PBEsol gives the gold indium telluride AuInTe2 (space group No. 156) a volume of 33.4 Å³/atom.